Relaxed structures from a DFT study of Sn at the coincidence interface of Ru(0001) with Ti(0001)

They can include metastable forms and reference structures, such as a clean host or a free molecule. Learned potentials proposed many of the starting structures, and made any amorphous part.

A periodic cell (Ru95SnTi52), relaxed in r2SCAN with the first 29 atoms held:
148
Lattice="10.8168 0 0 -5.4084 9.3676 0 -5.4084 3.1225 21.8611" pbc="T T T"
Ti -4.581 6.018 18.827
Ti 5.49 3.174 18.908
Ti -2.504 3.744 18.884
Ti 0.239 4.628 18.886
Ti 3.228 5.356 18.884
Ti -1.746 6.794 18.908
Ti 1.175 7.486 18.897
Ti -6.671 8.085 18.908
Ti -3.651 8.953 18.884
Ti -0.779 9.666 18.897
Ti -8.731 10.269 18.897
Ti -5.787 10.888 18.886
Ti -2.787 11.906 18.886
Ru 3.575 4.398 21.034
Ru -4.574 4.484 21.018
Ru -1.848 4.523 21.034
Ru -5.912 6.779 21.018
Ru -3.257 6.791 21.018
Ru -0.455 6.775 21.002
Ru 2.245 6.794 21.012
Ru -4.653 9.132 21.034
Ru -1.913 9.085 21.012
Ru 0.827 9.14 21.046
Ru -7.3 9.213 21.002
Ru -0.58 11.433 21.002
Ru -8.667 11.541 21.012
Ru 0.93 4.431 21.095
Ru -3.303 11.407 21.095
Ru -5.962 11.584 21.095
Ru -0.528 2.114 1.315
Ru 2.178 2.117 1.315
Ru 4.902 2.12 1.336
Ru 7.608 2.126 1.344
Ru 3.541 4.441 1.308
Ru -1.872 4.481 1.306
Ru 0.822 4.461 1.317
Ru 6.248 4.457 1.315
Ru -3.241 6.819 1.302
Ru -0.541 6.819 1.338
Ru 2.173 6.776 1.347
Ru 4.869 6.786 1.306
Ru -4.607 9.14 1.307
Ru 3.519 9.123 1.338
Ru -1.898 9.158 1.345
Ru 0.824 9.144 1.361
Ru 0.822 1.338 3.425
Ru 3.52 1.344 3.432
Ru 8.943 1.335 3.431
Ru -0.527 3.681 3.425
Ru 2.171 3.681 3.427
Ru 4.88 3.683 3.424
Ru 7.592 3.687 3.425
Ru -1.887 6.024 3.424
Ru 0.815 6.017 3.439
Ru 3.524 6.011 3.434
Ru 6.229 6.024 3.429
Ru -3.243 8.37 3.427
Ru 4.877 8.361 3.421
Ru 6.237 1.344 3.452
Ru -0.54 8.366 3.454
Ru 2.175 8.353 3.455
Ru -0.531 2.121 5.578
Ru 2.17 2.124 5.582
Ru 4.869 2.105 5.573
Ru 7.575 2.109 5.578
Ru -1.875 4.46 5.564
Ru 0.819 4.462 5.588
Ru 3.506 4.47 5.567
Ru 6.222 4.458 5.567
Ru -3.225 6.806 5.551
Ru -0.527 6.799 5.593
Ru 2.177 6.803 5.601
Ru 4.859 6.816 5.553
Ru -1.88 9.149 5.592
Ru -4.584 9.155 5.576
Ru 0.82 9.154 5.59
Ru 3.523 9.16 5.585
Ru -3.232 3.667 7.629
Ru 4.821 3.655 7.634
Ru -4.604 6.057 7.621
Ru 0.817 1.343 7.7
Ru 3.522 1.33 7.705
Ru -1.903 1.365 7.693
Ru 6.209 1.358 7.727
Ru -0.547 3.683 7.687
Ru 2.171 3.689 7.699
Ru -1.878 5.996 7.675
Ru 0.835 6.032 7.709
Ru 3.542 6.035 7.706
Ru -3.233 8.348 7.663
Ru -5.939 8.385 7.661
Ru -0.528 8.351 7.705
Ru 2.173 8.378 7.708
Ru 0.774 4.438 9.835
Sn 6.079 4.473 9.819
Ru -3.196 6.769 9.777
Ru -4.513 9.152 9.831
Ru 0.808 9.154 9.83
Ru 3.554 9.219 9.825
Ru -0.521 2.137 9.855
Ru 2.146 2.147 9.856
Ru 4.775 2.055 9.936
Ru 7.544 2.086 9.94
Ru -1.889 4.396 9.886
Ru 3.354 4.524 9.936
Ru -0.526 6.738 9.867
Ru 2.224 6.865 9.9
Ru 4.883 6.963 9.858
Ru -1.883 9.063 9.852
Ti -1.961 2.137 12.013
Ti 3.818 3.518 12.046
Ti -1.194 5.128 12.033
Ti 1.605 5.734 11.997
Ti -3.359 7.368 12.003
Ti -0.407 8 11.984
Ti 2.465 8.619 11.973
Ti -5.499 9.307 11.991
Ti -2.472 10.167 11.993
Ti 0.504 10.785 12.013
Ti 0.895 2.882 12.052
Ti 4.494 6.348 12.057
Ti -3.852 4.273 12.295
Ti 2.533 2.411 14.341
Ti 5.411 3.112 14.325
Ti 0.438 4.576 14.341
Ti 3.295 5.27 14.326
Ti -4.559 6.057 14.312
Ti -1.669 6.708 14.282
Ti 1.259 7.45 14.282
Ti -6.651 8.163 14.29
Ti -3.71 8.925 14.301
Ti -0.82 9.606 14.285
Ti 2.11 10.344 14.289
Ti -5.772 11.007 14.329
Ti -2.351 3.783 14.393
Ti 0.83 2.891 16.63
Ti 3.797 3.629 16.597
Ti -4.123 4.316 16.58
Ti -1.256 5.105 16.607
Ti 1.67 5.764 16.613
Ti -6.258 6.473 16.574
Ti -3.308 7.248 16.574
Ti -0.42 7.931 16.609
Ti 2.505 8.646 16.608
Ti -5.398 9.315 16.584
Ti -2.491 10.113 16.61
Ti 0.437 10.82 16.614
Ti -7.449 11.496 16.625

A periodic cell (Ru95SnTi52), relaxed in r2SCAN with the first 29 atoms held:
148
Lattice="10.8168 0 0 -5.4084 9.3676 0 -5.4084 3.1225 21.8611" pbc="T T T"
Ti -4.581 6.018 18.827
Ti 5.49 3.174 18.908
Ti -2.504 3.744 18.884
Ti 0.239 4.628 18.886
Ti 3.228 5.356 18.884
Ti -1.746 6.794 18.908
Ti 1.175 7.486 18.897
Ti -6.671 8.085 18.908
Ti -3.651 8.953 18.884
Ti -0.779 9.666 18.897
Ti -8.731 10.269 18.897
Ti -5.787 10.888 18.886
Ti -2.787 11.906 18.886
Ru 3.575 4.398 21.034
Ru -4.574 4.484 21.018
Ru -1.848 4.523 21.034
Ru -5.912 6.779 21.018
Ru -3.257 6.791 21.018
Ru -0.455 6.775 21.002
Ru 2.245 6.794 21.012
Ru -4.653 9.132 21.034
Ru -1.913 9.085 21.012
Ru 0.827 9.14 21.046
Ru -7.3 9.213 21.002
Ru -0.58 11.433 21.002
Ru -8.667 11.541 21.012
Ru 0.93 4.431 21.095
Ru -3.303 11.407 21.095
Ru -5.962 11.584 21.095
Ru -0.523 2.113 1.321
Ru 2.181 2.115 1.321
Ru 4.906 2.116 1.337
Ru 7.614 2.121 1.345
Ru 3.544 4.439 1.315
Ru -1.866 4.475 1.314
Ru 0.827 4.457 1.321
Ru 6.255 4.457 1.309
Ru -3.237 6.814 1.309
Ru -0.535 6.816 1.336
Ru 2.175 6.774 1.345
Ru 4.876 6.782 1.309
Ru -4.602 9.139 1.315
Ru 3.524 9.122 1.337
Ru -1.893 9.157 1.345
Ru 0.828 9.141 1.363
Ru 0.828 1.331 3.438
Ru 3.531 1.342 3.436
Ru 8.951 1.332 3.438
Ru -0.524 3.677 3.438
Ru 2.184 3.675 3.438
Ru 4.88 3.675 3.414
Ru 7.609 3.678 3.423
Ru -1.871 6.013 3.414
Ru 0.823 6.011 3.437
Ru 3.526 6 3.423
Ru 6.239 6.018 3.442
Ru -3.238 8.374 3.422
Ru 4.887 8.366 3.415
Ru 6.243 1.338 3.458
Ru -0.529 8.362 3.458
Ru 2.182 8.353 3.458
Ru 6.237 4.422 5.508
Ru -3.193 6.813 5.508
Ru 4.86 6.818 5.509
Ru -0.522 2.114 5.59
Ru 2.185 2.113 5.589
Ru 4.873 2.107 5.586
Ru 7.594 2.111 5.593
Ru -1.874 4.452 5.59
Ru 0.831 4.458 5.589
Ru 3.532 4.458 5.589
Ru -0.507 6.79 5.586
Ru 2.18 6.798 5.592
Ru -4.574 9.141 5.59
Ru -1.871 9.143 5.592
Ru 0.831 9.14 5.594
Ru 3.537 9.156 5.587
Ru -1.89 1.349 7.711
Ru 0.836 1.329 7.705
Ru 3.531 1.31 7.71
Ru 6.225 1.344 7.719
Ru -3.215 3.64 7.702
Ru 4.835 3.624 7.706
Ru -0.525 3.674 7.705
Ru 2.184 3.681 7.704
Sn -4.574 6.017 7.712
Ru -1.801 5.998 7.707
Ru 0.855 6.024 7.708
Ru 3.501 6.026 7.7
Ru -0.522 8.341 7.719
Ru -5.947 8.431 7.707
Ru -3.198 8.385 7.701
Ru 2.2 8.367 7.72
Ru 0.833 9.139 9.83
Ru -0.485 2.121 9.877
Ru 2.16 2.141 9.876
Ru 4.812 2.089 9.876
Ru 7.521 2.136 9.905
Ru -1.885 4.373 9.865
Ru 0.822 4.422 9.879
Ru 6.105 4.447 9.932
Ru 3.474 4.509 9.864
Ru -3.145 6.683 9.938
Ru -0.456 6.745 9.874
Ru 2.242 6.849 9.905
Ru 4.954 6.915 9.93
Ru -1.855 9.067 9.905
Ru -4.497 9.167 9.867
Ru 3.554 9.217 9.879
Ti -1.998 2.125 11.982
Ti 3.857 3.551 12.01
Ti -3.971 4.293 12.042
Ti -1.254 5.202 12.008
Ti 1.566 5.736 11.98
Ti 4.42 6.366 12.036
Ti -3.394 7.417 12.04
Ti -0.443 8.018 11.989
Ti 2.428 8.619 11.991
Ti -5.535 9.32 12.009
Ti -2.5 10.21 11.981
Ti 0.48 10.804 11.992
Ti 0.826 2.901 12.068
Ti 2.512 2.442 14.335
Ti 5.41 3.146 14.301
Ti -2.446 3.821 14.322
Ti 0.379 4.592 14.335
Ti 3.26 5.274 14.32
Ti -4.586 6.024 14.323
Ti -1.685 6.747 14.299
Ti 1.23 7.452 14.279
Ti -6.664 8.169 14.298
Ti -3.745 8.974 14.322
Ti -0.847 9.639 14.281
Ti 2.089 10.345 14.281
Ti -5.825 11.035 14.335
Ti 0.826 2.899 16.63
Ti 3.787 3.635 16.591
Ti -4.13 4.323 16.567
Ti -1.293 5.095 16.589
Ti 1.643 5.772 16.606
Ti -6.276 6.478 16.568
Ti -3.337 7.26 16.567
Ti -0.43 7.947 16.61
Ti 2.489 8.653 16.609
Ti -5.426 9.332 16.59
Ti -2.501 10.125 16.608
Ti 0.418 10.828 16.609
Ti -7.478 11.535 16.608

A slab (Ru95SnTi52, net moment 14.4 μB), relaxed in r2SCAN with the first 29 atoms held:
148
Lattice="10.8168 0 0 -5.4084 9.3676 0 0 0 32.56" pbc="T T F"
Ti 4.628 0.299 13.322
Ti 7.493 0.902 13.322
Ti -0.381 1.521 13.312
Ti 2.62 2.539 13.312
Ti 5.489 3.175 13.334
Ti 8.312 3.745 13.309
Ti 0.238 4.629 13.312
Ti 3.227 5.357 13.309
Ti 6.235 6.019 13.253
Ti -1.747 6.795 13.334
Ti 1.174 7.487 13.322
Ti 4.145 8.086 13.334
Ti -3.652 8.955 13.309
Ru 4.827 2.066 15.428
Ru 7.557 2.175 15.438
Ru 6.242 4.485 15.444
Ru -3.258 6.792 15.444
Ru -0.456 6.776 15.428
Ru 2.244 6.795 15.438
Ru 4.903 6.78 15.444
Ru -1.915 9.086 15.438
Ru 3.516 9.214 15.428
Ru 2.104 2.04 15.521
Ru -0.555 2.217 15.521
Ru 0.929 4.432 15.521
Ru 3.573 4.399 15.46
Ru -1.849 4.524 15.46
Ru -4.655 9.133 15.46
Ru 0.826 9.141 15.472
Ti -0.004 0.019 6.5
Ti 2.912 0.749 6.517
Ti 5.826 1.452 6.516
Ti 8.741 2.165 6.516
Ti 0.827 2.896 6.512
Ti 3.734 3.616 6.5
Ti 6.655 4.337 6.5
Ti -1.25 5.055 6.5
Ti 1.645 5.777 6.517
Ti 4.57 6.497 6.499
Ti -3.334 7.223 6.5
Ti -0.423 7.948 6.516
Ti 2.485 8.656 6.517
Ti 4.568 0.256 8.683
Ti 7.487 0.977 8.683
Ti -0.406 1.692 8.683
Ti 2.486 2.432 8.684
Ti 5.396 3.142 8.662
Ti 8.314 3.854 8.663
Ti 0.4 4.566 8.684
Ti 3.322 5.302 8.663
Ti 6.236 6.019 8.66
Ti -1.669 6.731 8.662
Ti 1.242 7.458 8.683
Ti 4.163 8.184 8.662
Ti -3.746 8.902 8.663
Ti 2.897 0.755 11.046
Ti 8.753 2.173 11.046
Ti 3.791 3.634 11.024
Ti 6.68 4.321 11.013
Ti -1.295 5.094 11.025
Ti 1.645 5.76 11.046
Ti 4.543 6.482 11.013
Ti -3.335 7.253 11.014
Ti 5.392 9.328 11.025
Ti 5.828 1.467 11.055
Ti 0.827 2.896 11.072
Ti -0.438 7.942 11.055
Ti 2.496 8.646 11.055
Ru 2.174 0.528 17.631
Ru 4.87 0.541 17.599
Ru 7.577 0.571 17.598
Ru 10.276 0.573 17.623
Ru 0.825 2.897 17.646
Ru 3.522 2.875 17.622
Ru 6.209 2.893 17.596
Ru 8.916 2.915 17.628
Ru -0.505 5.243 17.626
Ru 4.883 5.238 17.624
Ru 7.588 5.241 17.607
Ru 2.204 5.25 17.629
Ru -1.867 7.561 17.6
Ru 0.846 7.579 17.598
Ru 3.538 7.604 17.595
Ru 6.232 7.582 17.607
Ru -0.538 2.12 19.728
Ru 2.181 2.103 19.725
Ru 4.883 2.107 19.721
Ru 7.573 2.119 19.711
Ru -1.878 4.47 19.717
Ru 0.834 4.468 19.725
Ru 3.54 4.453 19.719
Ru 6.234 4.457 19.714
Ru -3.229 6.799 19.727
Ru -0.519 6.805 19.711
Ru 2.187 6.806 19.725
Ru 4.881 6.8 19.713
Ru -4.59 9.136 19.717
Ru -1.877 9.129 19.716
Ru 0.824 9.14 19.714
Ru 3.519 9.145 19.707
Ru 2.175 0.553 21.866
Ru 4.879 0.558 21.869
Ru 7.582 0.558 21.858
Ru 10.287 0.558 21.867
Ru 0.824 2.897 21.861
Ru 3.527 2.896 21.866
Ru 6.231 2.9 21.866
Ru 8.936 2.898 21.868
Ru -0.526 5.24 21.865
Ru 2.18 5.24 21.867
Ru 4.881 5.241 21.887
Ru 7.584 5.239 21.866
Ru -1.884 7.575 21.876
Ru 0.832 7.578 21.87
Ru 3.532 7.584 21.866
Ru 6.233 7.58 21.867
Ru -0.529 2.116 24.01
Ru 2.176 2.113 24.008
Ru 4.881 2.119 24.023
Ru 7.584 2.114 24.005
Ru -1.877 4.459 24.007
Ru 0.824 4.459 24.008
Ru 3.534 4.458 23.985
Ru 6.229 4.459 23.985
Ru -3.236 6.797 24.028
Ru -0.528 6.803 24.004
Ru 2.182 6.798 24.025
Ru 4.88 6.795 23.986
Ru -4.584 9.143 24.007
Ru -1.878 9.139 24.006
Ru 0.823 9.141 24.005
Ru 3.525 9.143 24.004
Ru 7.577 0.55 26.046
Ru 10.288 0.545 26.049
Ru 2.184 0.551 26.045
Ru 0.834 2.901 26.048
Ru 8.927 2.903 26.049
Ru -0.526 5.249 26.046
Ru 4.881 0.574 26.061
Ru 3.486 2.824 26.076
Ru 6.274 2.823 26.077
Ru 2.092 5.239 26.076
Ru 7.668 5.238 26.076
Ru -1.896 7.574 26.063
Ru 0.839 7.572 26.059
Ru 3.486 7.652 26.077
Ru 6.272 7.653 26.075
Sn 4.88 5.239 26.506

A slab (Ru96SnTi52, net moment 12.7 μB), relaxed in r2SCAN with the first 29 atoms held:
149
Lattice="10.8168 0 0 -5.4084 9.3676 0 0 0 32.56" pbc="T T F"
Ti 4.628 0.299 13.322
Ti 7.493 0.902 13.322
Ti -0.381 1.521 13.312
Ti 2.62 2.539 13.312
Ti 5.489 3.175 13.334
Ti 8.312 3.745 13.309
Ti 0.238 4.629 13.312
Ti 3.227 5.357 13.309
Ti 6.235 6.019 13.253
Ti -1.747 6.795 13.334
Ti 1.174 7.487 13.322
Ti 4.145 8.086 13.334
Ti -3.652 8.955 13.309
Ru 4.827 2.066 15.428
Ru 7.557 2.175 15.438
Ru 6.242 4.485 15.444
Ru -3.258 6.792 15.444
Ru -0.456 6.776 15.428
Ru 2.244 6.795 15.438
Ru 4.903 6.78 15.444
Ru -1.915 9.086 15.438
Ru 3.516 9.214 15.428
Ru 2.104 2.04 15.521
Ru -0.555 2.217 15.521
Ru 0.929 4.432 15.521
Ru 3.573 4.399 15.46
Ru -1.849 4.524 15.46
Ru -4.655 9.133 15.46
Ru 0.826 9.141 15.472
Sn 1.527 6.05 4.426
Ti 0.834 2.965 6.435
Ti 3.681 3.66 6.419
Ti -1.164 5.08 6.41
Ti 4.491 6.465 6.41
Ti -0.341 7.874 6.429
Ti 2.453 8.547 6.425
Ti 2.861 0.803 6.536
Ti 5.84 1.392 6.508
Ti 8.78 2.2 6.517
Ti 6.598 4.351 6.497
Ti -3.245 7.229 6.525
Ti 5.369 9.294 6.528
Ti 1.647 5.771 7.016
Ti 7.55 0.97 8.641
Ti 5.372 3.072 8.623
Ti 8.276 3.911 8.623
Ti 6.231 6.081 8.629
Ti 4.062 8.09 8.649
Ti 4.513 0.218 8.65
Ti -0.356 1.647 8.658
Ti 2.459 2.536 8.667
Ti -1.551 6.69 8.652
Ti -3.745 8.897 8.685
Ti 0.24 4.405 8.82
Ti 3.522 5.224 8.796
Ti 1.193 7.664 8.84
Ti 2.897 0.774 11.043
Ti 5.85 1.435 11.039
Ti 8.769 2.208 11.028
Ti 3.812 3.584 11.035
Ti 6.646 4.32 10.997
Ti -1.34 5.111 11.037
Ti 1.646 5.754 10.951
Ti 4.576 6.504 11.028
Ti -3.318 7.242 11.007
Ti 5.376 9.309 11.019
Ti 0.837 2.846 11.079
Ti -0.489 7.961 11.067
Ti 2.534 8.693 11.067
Ru 2.172 0.527 17.63
Ru 4.87 0.539 17.596
Ru 7.576 0.572 17.596
Ru 10.275 0.572 17.624
Ru 0.825 2.896 17.649
Ru 3.521 2.876 17.626
Ru 6.209 2.894 17.598
Ru 8.916 2.915 17.63
Ru -0.506 5.242 17.624
Ru 2.204 5.25 17.633
Ru 4.881 5.237 17.608
Ru 7.586 5.24 17.608
Ru -1.866 7.561 17.598
Ru 0.843 7.579 17.596
Ru 3.538 7.603 17.599
Ru 6.231 7.582 17.608
Ru -0.54 2.12 19.728
Ru 2.179 2.103 19.728
Ru 4.882 2.107 19.71
Ru 7.574 2.121 19.714
Ru -1.88 4.468 19.72
Ru 0.834 4.465 19.728
Ru 3.538 4.452 19.72
Ru 6.234 4.457 19.716
Ru -3.231 6.8 19.716
Ru -0.521 6.804 19.71
Ru 2.186 6.807 19.715
Ru 4.88 6.8 19.716
Ru -4.593 9.136 19.72
Ru -1.878 9.129 19.714
Ru 0.824 9.141 19.712
Ru 3.52 9.145 19.71
Ru 2.174 0.552 21.87
Ru 4.878 0.553 21.863
Ru 7.582 0.558 21.863
Ru 10.287 0.556 21.87
Ru 0.823 2.897 21.865
Ru 3.527 2.896 21.87
Ru 6.228 2.899 21.87
Ru 8.934 2.899 21.87
Ru -0.528 5.239 21.87
Ru 2.178 5.24 21.871
Ru 4.88 5.24 21.871
Ru 7.582 5.239 21.871
Ru -1.881 7.578 21.871
Ru 0.826 7.582 21.863
Ru 3.53 7.583 21.87
Ru 6.232 7.58 21.871
Ru -0.53 2.116 24.012
Ru 2.175 2.115 24.012
Ru 4.88 2.114 24.008
Ru 7.582 2.116 24.01
Ru -1.88 4.459 24.013
Ru 0.823 4.458 24.012
Ru 3.528 4.456 24.013
Ru 6.231 4.458 24.014
Ru -3.234 6.8 24.014
Ru -0.529 6.801 24.009
Ru 2.175 6.8 24.01
Ru 4.879 6.799 24.014
Ru -4.587 9.141 24.013
Ru -1.881 9.141 24.01
Ru 0.823 9.142 24.009
Ru 3.525 9.142 24.009
Ru 2.174 0.555 26.056
Ru 4.882 0.555 26.055
Ru 7.583 0.553 26.055
Ru 10.287 0.555 26.056
Ru 0.824 2.897 26.054
Ru 3.528 2.896 26.056
Ru 6.234 2.895 26.057
Ru 8.936 2.898 26.056
Ru -0.527 5.24 26.056
Ru 2.176 5.238 26.056
Ru 4.881 5.238 26.056
Ru 7.585 5.24 26.056
Ru -1.88 7.583 26.057
Ru 0.823 7.583 26.055
Ru 3.525 7.58 26.056
Ru 6.23 7.581 26.056

A slab (Ru96SnTi52, net moment 11.3 μB), relaxed in r2SCAN with the first 29 atoms held:
149
Lattice="10.8168 0 0 -5.4084 9.3676 0 0 0 32.56" pbc="T T F"
Ti 4.628 0.299 13.322
Ti 7.493 0.902 13.322
Ti -0.381 1.521 13.312
Ti 2.62 2.539 13.312
Ti 5.489 3.175 13.334
Ti 8.312 3.745 13.309
Ti 0.238 4.629 13.312
Ti 3.227 5.357 13.309
Ti 6.235 6.019 13.253
Ti -1.747 6.795 13.334
Ti 1.174 7.487 13.322
Ti 4.145 8.086 13.334
Ti -3.652 8.955 13.309
Ru 4.827 2.066 15.428
Ru 7.557 2.175 15.438
Ru 6.242 4.485 15.444
Ru -3.258 6.792 15.444
Ru -0.456 6.776 15.428
Ru 2.244 6.795 15.438
Ru 4.903 6.78 15.444
Ru -1.915 9.086 15.438
Ru 3.516 9.214 15.428
Ru 2.104 2.04 15.521
Ru -0.555 2.217 15.521
Ru 0.929 4.432 15.521
Ru 3.573 4.399 15.46
Ru -1.849 4.524 15.46
Ru -4.655 9.133 15.46
Ru 0.826 9.141 15.472
Sn 5.437 3.12 4.315
Ti 2.938 0.778 6.418
Ti 8.694 2.169 6.41
Ti 4.592 6.456 6.398
Ti -0.005 0.017 6.497
Ti 0.825 2.899 6.526
Ti -1.243 5.038 6.507
Ti 1.659 5.79 6.529
Ti -3.328 7.224 6.506
Ti -0.435 7.946 6.527
Ti 2.484 8.652 6.523
Ti 5.805 1.519 6.606
Ti 3.815 3.596 6.582
Ti 6.609 4.28 6.597
Ti -0.461 1.698 8.65
Ti 4.178 8.133 8.63
Ti -3.714 8.941 8.631
Ti 4.525 0.253 8.684
Ti 7.524 0.989 8.679
Ti 2.484 2.395 8.681
Ti 8.347 3.811 8.665
Ti 0.432 4.578 8.69
Ti 3.35 5.335 8.66
Ti 6.208 6.045 8.659
Ti -1.681 6.697 8.666
Ti 1.226 7.484 8.69
Ti 5.397 3.135 8.835
Ti 2.903 0.763 11.037
Ti 8.739 2.175 11.036
Ti 3.744 3.644 11.031
Ti 6.708 4.355 11.015
Ti -1.287 5.09 11.026
Ti 1.648 5.769 11.046
Ti 4.55 6.472 11.005
Ti -3.338 7.267 11.008
Ti 5.392 9.329 11.011
Ti 5.841 1.422 11.057
Ti 0.816 2.884 11.065
Ti -0.445 7.936 11.055
Ti 2.511 8.643 11.052
Ru 2.172 0.527 17.63
Ru 4.87 0.538 17.597
Ru 7.576 0.572 17.596
Ru 10.275 0.572 17.625
Ru 0.825 2.896 17.648
Ru 3.521 2.876 17.624
Ru 6.21 2.894 17.599
Ru 8.915 2.914 17.631
Ru -0.505 5.242 17.624
Ru 2.203 5.249 17.63
Ru 4.882 5.237 17.608
Ru 7.587 5.241 17.609
Ru -1.865 7.561 17.598
Ru 0.843 7.58 17.596
Ru 3.538 7.603 17.598
Ru 6.231 7.582 17.608
Ru -0.539 2.12 19.728
Ru 2.179 2.103 19.728
Ru 4.882 2.107 19.71
Ru 7.574 2.12 19.715
Ru -1.88 4.468 19.72
Ru 0.834 4.465 19.728
Ru 3.539 4.453 19.72
Ru 6.234 4.457 19.716
Ru -3.231 6.8 19.716
Ru -0.52 6.804 19.71
Ru 2.187 6.806 19.714
Ru 4.88 6.8 19.716
Ru -4.592 9.136 19.72
Ru -1.878 9.129 19.715
Ru 0.825 9.141 19.712
Ru 3.521 9.145 19.71
Ru 2.174 0.553 21.87
Ru 4.878 0.553 21.863
Ru 7.582 0.558 21.863
Ru 10.287 0.556 21.87
Ru 0.824 2.897 21.865
Ru 3.527 2.896 21.87
Ru 6.228 2.899 21.87
Ru 8.934 2.899 21.871
Ru -0.527 5.239 21.87
Ru 2.178 5.24 21.87
Ru 4.88 5.24 21.87
Ru 7.583 5.239 21.87
Ru -1.881 7.578 21.871
Ru 0.826 7.582 21.863
Ru 3.53 7.583 21.87
Ru 6.233 7.58 21.871
Ru -0.53 2.116 24.012
Ru 2.175 2.115 24.013
Ru 4.88 2.114 24.008
Ru 7.582 2.116 24.01
Ru -1.88 4.459 24.013
Ru 0.824 4.458 24.012
Ru 3.528 4.456 24.014
Ru 6.232 4.458 24.014
Ru -3.233 6.8 24.014
Ru -0.528 6.801 24.009
Ru 2.175 6.8 24.01
Ru 4.879 6.799 24.014
Ru -4.587 9.141 24.013
Ru -1.88 9.141 24.01
Ru 0.823 9.142 24.01
Ru 3.525 9.142 24.008
Ru 2.175 0.555 26.056
Ru 4.882 0.555 26.055
Ru 7.583 0.553 26.055
Ru 10.287 0.555 26.056
Ru 0.824 2.897 26.054
Ru 3.528 2.896 26.056
Ru 6.234 2.896 26.056
Ru 8.937 2.898 26.056
Ru -0.527 5.24 26.056
Ru 2.176 5.238 26.056
Ru 4.881 5.238 26.057
Ru 7.585 5.24 26.057
Ru -1.88 7.583 26.057
Ru 0.823 7.583 26.055
Ru 3.526 7.58 26.056
Ru 6.23 7.581 26.056
